DFT results

Crystal  System  Functional  Remark  Result
SiCl$_2$CH$_3$ on the Si-terminated (110) surface of Mo$_5$Si$_3$  -  rev-vdW-DF2  -  shortest bond from adsorbate Si to surface Mo 2.50 Å; shortest bond from adsorbate Cl to surface Mo 2.62 Å; C-H bond length within the adsorbate 1.10 Å; C-Si bond length within the adsorbate 1.88 Å; longest Si-Cl bond length within the adsorbate 2.20 Å
Si$_2$H$_6$ adsorbed on the (110) face of molybdenum with an existing adlayer of 2.3 acac/nm²  1.75 nm² cell, acac: acetylacetonate  rev-vdW-DF2  it may split as it lands; the layer has a lower arrangement that the search missed  shortest bond from adsorbate Si to surface Mo 2.54 Å; shortest bond from adsorbate H to surface Mo 1.83 Å; longest Si-H bond length within the adsorbate 1.76 Å; Si-Si bond length within the adsorbate 2.36 Å